Calculated properties

With HSE06-D3(BJ)//r²SCAN+rVV10, we obtain for the reaction O-SiH(NMe2)2* + H2O2 → O-Si(NMe2)2(OH)* + H2O (oxidant's insertion; following O-H* + SiH(NMe2)3 → O-SiH(NMe2)2* + HNMe2; the grafted Si is bonded to one O of the surface) on OH-terminated α-cristobalite SiO$_{2}$(101), 4.9 single SiOH/nm² (slab model with a 1.63 nm² lateral cell) (remark: not checked against measurements) an activation barrier (from the adsorbed state) of 1.23 eV, a transition-state energy (relative to the separated reactants) of 0.55 eV and a reverse barrier (from the adsorbed products) of 5.89 eV.